First-principles data

| crystal | system | functional | remark | result |
|---|---|---|---|---|
| gas-phase dissociative ionization e⁻ + MoMeF3 → MoF3⁺ + CH3 + 2 e⁻ | - | PBE0-D3(BJ)//ωB97X-D3(BJ) | not checked against measurements | thermochemical threshold energy at 0 K 11.78 eV |
| c-In2O3 | Cd_In, at the 24d position, 6 × O at ⟨d⟩ = 2.19 Å | DD-RSH-CAM | this charge state isn't settled | distance from the Cd atom to its nearest neighbour, O (charge +1) 2.15 Å; displacement of the Cd atom from the lattice site (charge +1) 0.13 Å; distance from the Cd atom to its nearest neighbour, O (charge -1) 2.23 Å; displacement of the Cd atom from the lattice site (charge -1) 0.02 Å |
| H-covered Si(001)-2×1 with rebonded SB steps | reaction H* + H* → H2(g) (recombinative desorption) at two neighbouring rebonded atoms at a step's foot (Ge-H and Ge-H), surface cell area 4.73 nm² | HSE06-D3(BJ)//r2SCAN+rVV10 | not checked against measurements | reaction energy (to the separated products) 1.74 eV; reaction energy (to the adsorbed products, before desorption) 1.66 eV; desorption energy of the gaseous product 0.07 eV |
| gaseous Ge(OEt)2 | name: diethoxogermanium | ωB97X-D3(BJ) | - | zero-point energy 3.858 eV |
| Al(CH3)Cl2* fragmentation step giving AlCl2* + CH3* on an Mo(321) slab | - | harmonic transition-state theory on RPBE//rev-vdW-DF2 | - | log10 of the forward rate constant in s⁻¹ (200 °C) 9.4; log10 of the forward rate constant in s⁻¹ (300 °C) 10.0; log10 of the forward rate constant in s⁻¹ (400 °C) 10.5; log10 of the backward rate constant in s⁻¹ (300 °C, per site at unit coverages) 4.5; log10 of the reaction probability per collision from the gas (300 °C) 0.0 |
| CH2CCH adsorbed on Co/Si-terminated CoSi2(110) | - | rev-vdW-DF2 | - | shortest bond from adsorbate C to surface Si 1.85 Å; shortest bond from adsorbate C to surface Co 1.96 Å; longest C-H bond length within the adsorbate 1.10 Å; longest C-C bond length within the adsorbate 1.44 Å |
| the gas-phase reaction Ge(NEt2)2 → Ge(NHEt)(NEt2) + C2H4 | - | transition-state theory on ωB97M(2)//PBE0-D3(BJ) | not checked against measurements | log10 of the high-pressure rate constant in s⁻¹ (200 °C) -16.6; log10 of the high-pressure rate constant in s⁻¹ (300 °C) -11.3; log10 of the high-pressure rate constant in s⁻¹ (400 °C) -7.6 |
| monoanion [YF4(H2O)3]⁻ in water solution | distorted capped trigonal prismatic, singlet | B3LYP-D4/C-PCM with no outer waters | - | shortest bond length from Y to F 2.139 Å; longest bond length from Y to F 2.253 Å; shortest bond length from Y to water 2.474 Å; longest bond length from Y to water 2.594 Å |
| isolated neutral He–Re diatomic system | collision: head-on, energy: CM frame, electronic state: lowest found | scalar-relativistic r2SCAN | not checked against measurements | distance of closest approach (at 300 eV) 0.4735 Å; distance of closest approach (at 1000 eV) 0.2991 Å; distance of closest approach (at 3000 eV) 0.1836 Å |
| aqueous [PH(O)2-F]⁻ | prior to attack on the bond marked by the dash | B3LYP-D4/C-PCM | - | P-F distance (bond to the leaving group) 1.624 Å |
| wurtzite GaN | Pt_Ga, spin-polarized, total moment 2 μB at charge state +1 and 3 μB at charge state 0 | HISS | this method missed its lab check | transition level above valence band (+1/0) 1.18 eV; transition level below conduction band (+1/0) 2.88 eV |
| ferroelectric LiNbO3 | Ta_Nb, using elemental reference phases for the atomic chemical potentials | HSE06 | a hybrid suits this metal reservoir poorly; not checked against measurements | formation energy with Fermi level in mid gap -0.70 eV; most stable charge with Fermi level in mid gap 0.00 e; formation energy with Fermi level at valence band top (charge +4) -5.33 eV; formation energy with Fermi level at valence band top (charge 0) -0.70 eV |
| gaseous NbF3 | - | PBE0-D3(BJ) | a ground state's spin is unsure | dipole moment 1.10 D; HOMO energy -6.22 eV; calculated HOMO-LUMO gap 3.48 eV; zero-point energy 13.9 kJ/mol; standard entropy at 298 K 325 J/(mol K); harmonic wavenumber of the strongest infrared band 710 cm-1 |
| surface reaction Mo(OH)Cl4(a) → MoOCl4(a) + H(a) on the Si termination of hexagonal MoSi2(10-11) | - | harmonic transition-state theory on r2SCAN+rVV10//rev-vdW-DF2 | the same calculation in rev-vdW-DF2 missed its lab check on barriers; the surface itself rearranges | log10 of the forward rate constant in s⁻¹ (200 °C) 3.9; log10 of the forward rate constant in s⁻¹ (300 °C) 5.6; log10 of the forward rate constant in s⁻¹ (400 °C) 6.7; log10 of the backward rate constant in s⁻¹ (300 °C, per site at unit coverages) 0.9 |
| amorphous SiO2 with 4.1 OH per nm² | reaction [C7H18NO2Si]* + Ru(tmm)(CO)3 → [C7H18NO2Si]Ru(tmm)(CO)2* + CO (Ru(tmm)(CO)3 = tricarbonyl(trimethylenemethane)ruthenium) at a full inhibitor layer of (3-aminopropyl)triethoxysilane (bound by APTES + H* → SiC7H18NO2* + C2H6O; 1.4 per nm²), 1.45 nm² cell, gas at 10 Pa | transition-state theory on optB88-vdW//r2SCAN+rVV10 | not checked against measurements; an unconfirmed saddle; one patch of a glass that a learned potential made; other bonds change too; the slab has a lower form; with estimated vibrations | log10 of the net rate per site in s⁻¹, ignoring competing reactions (150 °C) -10.5; log10 of the net rate per site in s⁻¹, ignoring competing reactions (250 °C) -8.9; log10 of the net rate per site in s⁻¹, ignoring competing reactions (350 °C) -7.7 |
| asymmetric 61.9° grain boundary (1 -5 5)/(-7 -1 1) (Σ17) in fcc Al | - | RPBE | not checked against measurements; sensitive to the k-points | grain boundary energy 0.34 J/m² |
| non-crystalline In-Ga oxide of metal composition In:Ga = 3:1 | O atom (bonded to 3 In; to 4 In without the defect; 2.69 Å from the defect) at an O vacancy holding one H (charge +1; as H on metal; the missing O was bonded to 3 In and 1 Ga; nearest metals In at 2.1 Å, In at 2.4 Å, In at 2.5 Å, Ga at 3.2 Å and Ga at 3.4 Å) | LAK on r2SCAN geometries | such values missed their lab check; a learned potential made the glass; includes a lasting rearrangement of the glass | quadrupole coupling C_Q of ¹⁷O 4.63 MHz |
| cyclo[CCH(O)CH2CHCHCH]* + * → cyclo[CCH(O)CHCHCHCH]* + H* over Ru(10-11) | - | rev-vdW-DF2 | - | C-H distance in the transition state (breaking bond) 1.35 Å; magnitude of the transition state's imaginary frequency (rigid slab) 411 cm-1; net Bader charge on the adsorbate in the transition state -1.08 e; zero-point correction to the forward barrier -0.13 eV |
| non-crystalline In-Zn oxide of metal composition In:Zn = 1:3 | Zn atom (neighbours O at 1.93, 2.04, 2.12 and 2.15 Å; H at 1.77 Å; nearest metal Zn at 2.66 Å; 1.77 Å from the defect) at interstitial H (charge -1; as H on metal; nearest metals Zn at 1.8 Å, Zn at 1.9 Å, In at 2.1 Å, Zn at 2.9 Å and Zn at 3.0 Å) | LAK ΔSCF on r2SCAN geometries | not checked against measurements; a learned potential made the glass; usually not the lowest form at this charge; without the cell's charged background, about 0.2 eV higher per unit of positive charge | core-level Zn 2p binding-energy shift (relative to its element's mean in the defect-free film) -0.10 eV |
| Co at the coincidence-site interface formed by Cu(111) and 3C-SiC(-1-1-1) with C termination | area per solute 0.72 nm², supercell with 13:9 surface cells, rotation angle 13.9°, in-plane strains in SiC of -1.4% and -1.4% | r2SCAN | this method missed its lab check; an idealized interface, with no sites tried inside the SiC; may not be fully relaxed | Rice-Wang change in the work of separation per solute atom (negative if embrittling) (solute on the Cu fracture surface) 0.23 eV; change in the work of separation per area (solute on the Cu fracture surface) 0.05 J/m² |
| near-interfacial V_O defect containing 2 added H atoms, a-Al2O3 on a-InGaZnO4 | distance from interface 1 into the amorphous InGaZnO4: 2.4 Å | TASK | one site in one model; shallow levels aren't counted; the passivant doesn't stay bonded at the defect; a nearby site is lower; a lower state of another sort isn't counted; includes a wider rearrangement of the stack | stable charge with the Fermi level at the VBM of amorphous InGaZnO4 4 e; stable charge with the Fermi level at the CBM of amorphous InGaZnO4 2 e |
| monoanion [WO(O2)2(OH)(H2O)]⁻ in water solution | distorted pentagonal bipyramidal, singlet, ligand bound by 4 O; ligand, in any protonation state: peroxide | ωB97M-V/SMD//B3LYP-D4 with no outer waters | - | HOMO energy -9.540 eV; LUMO energy (may be a diffuse state) 0.893 eV; continuum solvation energy -300.2 kJ/mol; dipole moment (about the center of mass) 7.00 D |
| the Σ3 (7 7 -11)/(-5 -5 13)[1-10] asymmetric tilt grain boundary in fcc Ir | - | r2SCAN | not checked against measurements | work of separation 4.73 J/m² |
| amorphous HfO2 with 6.7 OH/nm² | reaction [C6H5N]H* + Hf(NEtMe)4 → [C6H5N]Hf(NEtMe)3* + HNEtMe (Hf(NEtMe)4 = tetrakis(ethylmethylamido)hafnium) at a full inhibitor layer of aniline (bound by aniline + OH* → C6H6N* + H2O; 4.2 per nm²), less one molecule per cell,, 1.19 nm² periodic slab, gas held at 10 Pa | transition-state theory on HSE06-D3(BJ)//r2SCAN+rVV10 | not checked against measurements; crowded by its periodic images; one patch of a glass that a learned potential made; with estimated vibrations | Arrhenius activation energy of the reaction from the adsorbed state (250 °C) 1.09 eV; log10 of the rate constant of the reaction from the adsorbed state in s⁻¹ (250 °C) 2.5 |